DFT results

Cu3NiY4Si4 (Pmm2) by DFT-r2SCAN → density 5.34 g/cm³, energy above competing phases 22 meV/atom, cohesive energy 5.03 eV/atom, states at Fermi level 0.57 per eV per atom
PtCaSi3 (I4mm) by DFT-r2SCAN → density 6.04 g/cm³, energy above competing phases 10 meV/atom, states at Fermi level 0.28 per eV per atom
MnPS3 (C2/m) by r2SCAN+rVV10 → density 2.96 g/cm³, energy above competing phases -89 meV/atom, cohesive energy 3.92 eV/atom
ReZr (Pm-3m) by r2SCAN+rVV10 → density 13.04 g/cm³, cohesive energy 7.21 eV/atom, states at Fermi level 0.62 per eV per atom
Sr2BaBr5Cl (P3m1) by DFT-r2SCAN → density 4.00 g/cm³, energy above competing phases 28 meV/atom, cohesive energy 4.02 eV/atom
Mg2CdF6 (P-31m) by DFT-r2SCAN → density 4.16 g/cm³, energy above competing phases 27 meV/atom, cohesive energy 4.45 eV/atom
ordered Ba0.5Ca0.5TiO3 (R3) by DFT-r2SCAN → density 5.03 g/cm³, energy above competing phases 34 meV/atom, cohesive energy 6.45 eV/atom
YScSe3 (Cmcm) by r2SCAN+D4 → density 5.25 g/cm³, energy above competing phases 11 meV/atom
BeSrRb2I6 (Pnma) by DFT-r2SCAN → density 3.52 g/cm³, energy above competing phases 42 meV/atom, cohesive energy 2.92 eV/atom
Cu4CsSe3 (P4/mmm) by DFT-r2SCAN → density 6.14 g/cm³, energy above competing phases 11 meV/atom, cohesive energy 3.44 eV/atom, states at Fermi level 0.45 per eV per atom
Rb2TeO4 (Fd-3m) by DFT-r2SCAN → density 4.28 g/cm³, energy above competing phases 60 meV/atom, cohesive energy 3.62 eV/atom
In5CoY (P4/mmm) by DFT-r2SCAN → density 7.79 g/cm³, energy above competing phases 1 meV/atom, cohesive energy 3.28 eV/atom, states at Fermi level 0.32 per eV per atom
SnCl2F2 (Immm) by rev-vdW-DF2 → density 3.14 g/cm³, energy above competing phases 91 meV/atom
In3Th (I4/mmm) by DFT-r2SCAN → density 8.92 g/cm³, cohesive energy 3.63 eV/atom, states at Fermi level 0.44 per eV per atom; vs expt.: In3Th (L12, Pm-3m): density = 9.25 g/cm³ (298 K, X-ray powder diffraction)
TeCl2F2 (P-3) by r2SCAN+D4 → density 3.28 g/cm³, energy above competing phases 86 meV/atom
Au2LaNaSb2 (P-6m2) by r2SCAN+rVV10 → density 8.27 g/cm³, cohesive energy 3.83 eV/atom, states at Fermi level 0.296 per eV per atom
Al23AsO36 (P1) by r2SCAN+rVV10 → density 4.08 g/cm³, energy above competing phases 49 meV/atom, cohesive energy 6.43 eV/atom
AgGaSiSe4 (P1) by DFT-r2SCAN → density 4.74 g/cm³, energy above competing phases 19 meV/atom, cohesive energy 3.44 eV/atom; vs expt.: AgGaSiSe4 (orthorhombic): density = 5.003 g/cm³ (180 K, calculated from X-ray cell)
InLiI (P-1) by DFT-r2SCAN → density 4.60 g/cm³, energy above competing phases 90 meV/atom, cohesive energy 2.58 eV/atom, states at Fermi level 0.20 per eV per atom
PbBaF6 (C2/m) by r2SCAN+rVV10 → density 6.45 g/cm³, energy above competing phases 31 meV/atom, cohesive energy 4.31 eV/atom
Au2LaSi2 (I4/mmm) by DFT-r2SCAN → density 9.96 g/cm³, states at Fermi level 0.26 per eV per atom
PbLiF3 (R3c) by DFT-r2SCAN → density 7.34 g/cm³, energy above competing phases 10 meV/atom, cohesive energy 4.20 eV/atom
ZnCdLi (Pnma) by DFT-r2SCAN → density 6.11 g/cm³, cohesive energy 1.54 eV/atom, states at Fermi level 0.261 per eV per atom
ordered CuI0.5Br0.5 (Pnma) by r2SCAN+D4 → density 5.67 g/cm³, energy above competing phases 31 meV/atom
Rh2LiB2 (I4_1/amd) by DFT-r2SCAN → density 7.15 g/cm³, energy above competing phases 211 meV/atom, cohesive energy 5.24 eV/atom, states at Fermi level 0.34 per eV per atom
Chevrel-type Mo6NaS8 by DFT-r2SCAN → density 5.10 g/cm³, energy above competing phases 5 meV/atom, cohesive energy 4.79 eV/atom, states at Fermi level 0.56 per eV per atom
In5Cu2Li3O10 (P2/m) by DFT-r2SCAN → density 5.87 g/cm³, energy above competing phases 39 meV/atom, cohesive energy 4.32 eV/atom
wurtzite-stannite SnZnCu2S4 by r2SCAN+rVV10 → density 4.66 g/cm³, energy above competing phases 12 meV/atom, cohesive energy 3.78 eV/atom; vs expt.: SnZnCu2S4 (I-4): density = 4.404 g/cm³ (single crystal)
BiBaLi (P6_3/mmc) by r2SCAN+rVV10 → density 5.92 g/cm³, energy above competing phases -70 meV/atom, cohesive energy 3.17 eV/atom
NbTe4I (P-1) by r2SCAN+D4 → density 5.89 g/cm³, energy above competing phases 6 meV/atom
Hg2As3Br (C2/c) by r2SCAN+rVV10 → density 7.68 g/cm³, energy above competing phases -36 meV/atom, cohesive energy 2.23 eV/atom
SrRh2P4 (I4/mmm) by DFT-r2SCAN → density 5.38 g/cm³, states at Fermi level 0.36 per eV per atom